Simulation summary

1. amorphous MgSiO3, one Ar atom, at one cell's lowest site, centred 2.47 Å from the nearest atom of the undisturbed glass, closest contact Ar to O 2.74 Å: r2SCAN on r2SCAN+rVV10 geometries (remark: not checked against measurements; a learned potential made the glass; bonds of the glass change) solution energy (from the free gas, negative if bound) 0.67 eV
2. an extra Mn atom in amorphous HfSiO4, charge +3, Fermi level at mid-gap, mean over cells' lowest sites: PBEsol on r2SCAN geometries (remark: not checked against measurements; a learned potential made the glass) solution energy (against bulk Mn) 1.54 eV, solution energy (against a free Mn atom) -3.01 eV
3. Ti2N [P42/mnm], In on N's site, rich limits set by the pure elements or spontaneous vacancies, ignoring other compounds: PBEsol on r2SCAN geometries (remark: not checked against measurements) solution energy (Ti-rich, In from bulk In) 5.93 eV, solution energy (N-rich, In from bulk In) 10.35 eV
4. hexagonal ZrB2 [P6/mmm], niobium at an interstitial site: PBEsol on r2SCAN geometries (remark: not checked against measurements; may not be converged with the cell's size; it pushes an atom of B off its site) solution energy (against bulk Nb) 13.36 eV